InGaZnO4 in the amorphous state, O atom (bonded to 4 Zn; 2.00 Å from the defect) at interstitial H (charge +1; as a hydroxyl; nearest metals Zn at 2.3 Å, In at 2.5 Å, Zn at 2.6 Å, Ga at 2.6 Å and Zn at 2.8 Å) by LAK on r2SCAN geometries (remark: such values missed their lab check; a learned potential made the glass; the sign means little, as η is near 1) => quadrupole coupling C_Q of ¹⁷O -2.50 MHz